Ga-substituted polar orthorhombic Hf0.5Zr0.5O2 with Ga on 6.25% of cation sites and 1.56% of the O sites vacant to compensate it, (001) film at -3% biaxial strain, one quasi-random Hf15Zr15Ga2O63 cell, single domain, axis 1 the long one and 3 along the polarization as counted from fluorite | DFT-LDA (remark: not checked against measurements; functionals disagree widely) | piezoelectric constant d33,f of a clamped film (along its normal) -0.52 pm/V
wurtzite AlN with Zn on 16.7% of the cation sites and Zr on 16.7% of the cation sites, (0001) film at -2% biaxial strain, one quasi-random Al32Zn8Zr8N48 cell, single domain | DFT (PBEsol) (remark: the same calculation in r2SCAN+rVV10 missed its lab check) | piezoelectric constant d33,f of a clamped film (along its normal) 5.82 pm/V